Computed values

- the product complex of the gas-phase protolysis Pt(CH2CHCH2)2 + CH3OH → Pt(CH2CHCH2)(CH3O) + CH3CHCH2, singlet: ωB97X-D3(BJ) Pt-C distance (bond that the reaction breaks) 2.19 Å, Pt-C Mayer bond order (bond that the reaction breaks) 1.05, H-O distance (bond that the reaction breaks) 2.48 Å, H-O Mayer bond order (bond that the reaction breaks) 0.00, Pt-O distance (bond that the reaction forms) 2.00 Å, Pt-O Mayer bond order (bond that the reaction forms) 0.66
- transition state for gas-phase ligand exchange between Pt(CH3)2(CO)2 and AlCl3 to give Pt(CH3)Cl(CO)2 and Al(CH3)Cl2, reaction path with spin multiplicity 1: ωB97X-D3(BJ) Pt-C distance (breaking bond) 2.55 Å, Pt-C Mayer bond order (breaking bond) 0.22, Al-Cl distance (breaking bond) 2.22 Å, Al-Cl Mayer bond order (breaking bond) 0.75, Pt-Cl distance (forming bond) 2.51 Å, Pt-Cl Mayer bond order (forming bond) 0.37
- metathesis reaction Pt(CH2CHCH2)2 + AlCl3 → Pt(CH2CHCH2)Cl + Al(CH2CHCH2)Cl2 in the gas phase: ωB97X-D3(BJ) Pt-C distance (reacting bond in the first reactant) 2.11 Å, Pt-C Mayer bond order (reacting bond in the first reactant) 1.77, Hirshfeld charge on the Pt in the first reactant 0.27 e, Al-Cl distance (reacting bond in the second reactant) 2.07 Å, Al-Cl Mayer bond order (reacting bond in the second reactant) 1.27, Hirshfeld charge on the Al in the second reactant 0.54 e
- transition state of the gas-phase ligand exchange Pt(CH3)3Cp + SiH2Cl2 → Pt(CH3)2CpCl + SiH2ClCH3, reaction path with spin multiplicity 1: ωB97X-D3(BJ) Pt-C distance (breaking bond) 2.60 Å, Pt-C Mayer bond order (breaking bond) 0.22, Si-Cl distance (breaking bond) 2.46 Å, Si-Cl Mayer bond order (breaking bond) 0.55, Pt-Cl distance (forming bond) 3.07 Å, Pt-Cl Mayer bond order (forming bond) 0.30
- Pt(CH3)2(CO)2 + HCl → Pt(CH3)Cl(CO)2 + CH4 (gas-phase protonolysis): ωB97X-D3(BJ) Pt-C distance (reacting bond in the first reactant) 2.09 Å, Pt-C Mayer bond order (reacting bond in the first reactant) 0.88, Hirshfeld charge on the Pt in the first reactant 0.27 e, H-Cl distance (reacting bond in the second reactant) 1.28 Å, H-Cl Mayer bond order (reacting bond in the second reactant) 0.99
- gaseous Pt(CO)2(PF3)⁻, doublet, anion of: dicarbonyl(trifluorophosphine)platinum: ωB97X-D3(BJ) Pt-C distance (center to ligand) 1.910 Å, Pt-P distance 2.158 Å, C-Pt-C angle 126 degrees, C-Pt-P angle 117 degrees
- gas-phase protolysis Pt(CH3)2(cod) + HCl → Pt(CH3)(cod)Cl + CH4, cod: 1,5-cyclooctadiene: ωB97X-D3(BJ) Pt-C distance (reacting bond in the first reactant) 2.06 Å, Pt-C Mayer bond order (reacting bond in the first reactant) 0.93, Hirshfeld charge on the Pt in the first reactant 0.36 e, H-Cl distance (reacting bond in the second reactant) 1.28 Å, H-Cl Mayer bond order (reacting bond in the second reactant) 0.99
- initial complex of Pt(CH2CHCH2)2 with Al(CH3)3 on the gas-phase ligand-exchange pathway to Pt(CH2CHCH2)(CH3) + Al(CH2CHCH2)(CH3)2, multiplicity = 1: ωB97X-D3(BJ) Pt-C distance (bond that the reaction breaks) 2.13 Å, Pt-C Mayer bond order (bond that the reaction breaks) 1.79, Al-C distance (bond that the reaction breaks) 1.98 Å, Al-C Mayer bond order (bond that the reaction breaks) 1.02, Pt-C distance (bond that the reaction forms) 3.25 Å, Pt-C Mayer bond order (bond that the reaction forms) 0.05
- the gas-phase silylation Pt(CH3)2(CO)2 + SiH4 → Pt(SiH3)(CH3)(CO)2 + CH4: ωB97X-D3(BJ) Pt-C distance (reacting bond in the first reactant) 2.09 Å, Pt-C Mayer bond order (reacting bond in the first reactant) 0.88, Hirshfeld charge on the Pt in the first reactant 0.27 e, H-Si distance (reacting bond in the second reactant) 1.48 Å, H-Si Mayer bond order (reacting bond in the second reactant) 0.96
- gaseous PtMe2(PMe3)2: PBE0-D3(BJ) Pt-C distance (centre to ligand) 2.095 Å, Pt-P distance (centre to ligand) 2.267 Å, intrinsic atomic orbital charge on the central Pt 0.33 e, Bader charge on the central Pt 0.01 e
- transition state of the gas-phase ligand exchange Pt(CH3)3Cp + BH3 → PtH(CH3)2Cp + BH2CH3, reaction path with spin multiplicity 1: ωB97X-D3(BJ) Pt-C distance (breaking bond) 2.06 Å, Pt-C Mayer bond order (breaking bond) 0.80, B-H distance (breaking bond) 1.21 Å, B-H Mayer bond order (breaking bond) 0.84, Pt-H distance (forming bond) 2.11 Å, Pt-H Mayer bond order (forming bond) 0.11
- gaseous Pt(CO)3(NH3): PBE0-D3(BJ) Pt-C distance (centre to ligand) 1.914 Å, Pt-N distance (centre to ligand) 2.488 Å, intrinsic atomic orbital charge on the central Pt 0.67 e, Bader charge on the central Pt 0.32 e
- gas-phase silylation Pt(MeCp)(CH3)3 + SiH4 → Pt(SiH3)(CH3)3 + MeCpH, MeCpH: 1-methylcyclopentadiene: ωB97X-D3(BJ) Pt-C distance (reacting bond in the first reactant) 2.31 Å, Pt-C Mayer bond order (reacting bond in the first reactant) 1.36, Hirshfeld charge on the Pt in the first reactant 0.49 e, H-Si distance (reacting bond in the second reactant) 1.48 Å, H-Si Mayer bond order (reacting bond in the second reactant) 0.96
- transition state of the gas-phase insertion Pt(MeCp)(CH3)3 + SiCl2 → Pt(SiCl2CH3)(MeCp)(CH3)2, reaction path with spin multiplicity 1: ωB97X-D3(BJ) Pt-C distance (breaking bond) 2.80 Å, Pt-C Mayer bond order (breaking bond) 0.15, Pt-Si distance (forming bond) 3.24 Å, Pt-Si Mayer bond order (forming bond) 0.16, Si-C distance (forming bond) 1.92 Å, Si-C Mayer bond order (forming bond) 0.99
- gaseous Pt(CO)2(PH3)⁺, doublet, cation of: dicarbonyl(phosphine)platinum: ωB97X-D3(BJ) Pt-C distance (center to ligand) 1.969 Å, Pt-P distance 2.312 Å, C-Pt-C angle 165 degrees, C-Pt-P angle 97 degrees
- the transition state of the gas-phase ligand exchange Pt(CH2CHCH2)2 + SiH2Cl2 → Pt(CH2CHCH2)Cl + SiH2ClCH2CHCH2, singlet path, step 2 of 2: ωB97X-D3(BJ) Pt-C distance (bond that the reaction breaks) 2.21 Å, Pt-C Mayer bond order (bond that the reaction breaks) 0.43, Si-Cl distance (bond that the reaction breaks) 3.51 Å, Si-Cl Mayer bond order (bond that the reaction breaks) 0.02, Pt-Cl distance (bond that the reaction forms) 2.32 Å, Pt-Cl Mayer bond order (bond that the reaction forms) 0.81
- an intermediate of the gas-phase protolysis Pt(MeCp)(CH3)3 + HCl → Pt(MeCp)(CH3)2Cl + CH4, singlet, whose only reacting bonds are the old Pt-C and the new H-C: ωB97X-D3(BJ) Pt-C distance (bond that the reaction breaks) 2.47 Å, Pt-C Mayer bond order (bond that the reaction breaks) 0.38, H-Cl distance (bond that the reaction breaks) 2.29 Å, H-Cl Mayer bond order (bond that the reaction breaks) 0.16, Pt-Cl distance (bond that the reaction forms) 3.40 Å, Pt-Cl Mayer bond order (bond that the reaction forms) 0.20
- product complex of the gas-phase protolysis Pt(MeCp)(CH3)3 + HCl → Pt(CH3)3Cl + MeCpH, singlet; MeCpH: 1-methylcyclopentadiene: ωB97X-D3(BJ) Pt-C distance (bond that the reaction breaks) 2.46 Å, Pt-C Mayer bond order (bond that the reaction breaks) 0.47, H-Cl distance (bond that the reaction breaks) 5.09 Å, H-Cl Mayer bond order (bond that the reaction breaks) 0.00, Pt-Cl distance (bond that the reaction forms) 2.38 Å, Pt-Cl Mayer bond order (bond that the reaction forms) 0.68
- transition state of the gas-phase ligand exchange Pt(MeCp)(CH3)3 + Al(CH3)2Cl → Pt(MeCp)(CH3)2Cl + Al(CH3)3, step 1 of 2 on the singlet surface: ωB97X-D3(BJ) Pt-C distance (bond that the reaction breaks) 2.10 Å, Pt-C Mayer bond order (bond that the reaction breaks) 0.73, Al-Cl distance (bond that the reaction breaks) 2.17 Å, Al-Cl Mayer bond order (bond that the reaction breaks) 0.92, Pt-Cl distance (bond that the reaction forms) 2.86 Å, Pt-Cl Mayer bond order (bond that the reaction forms) 0.21
- gas-phase ligand exchange Pt(MeCp)(CH3)3 + AlH(CH3)2 → PtH(MeCp)(CH3)2 + Al(CH3)3: ωB97X-D3(BJ) Pt-C distance (reacting bond in the first reactant) 2.05 Å, Pt-C Mayer bond order (reacting bond in the first reactant) 0.95, Hirshfeld charge on the Pt in the first reactant 0.49 e, Al-H distance (reacting bond in the second reactant) 1.59 Å, Al-H Mayer bond order (reacting bond in the second reactant) 0.94, Hirshfeld charge on the Al in the second reactant 0.55 e
- product complex of the gas-phase ligand exchange Pt(MeCp)(CH3)3 + BH3 → PtH(MeCp)(CH3)2 + BH2CH3, multiplicity = 1: ωB97X-D3(BJ) Pt-C distance (bond that the reaction breaks) 3.71 Å, Pt-C Mayer bond order (bond that the reaction breaks) 0.00, B-H distance (bond that the reaction breaks) 1.60 Å, B-H Mayer bond order (bond that the reaction breaks) 0.21, Pt-H distance (bond that the reaction forms) 1.58 Å, Pt-H Mayer bond order (bond that the reaction forms) 0.65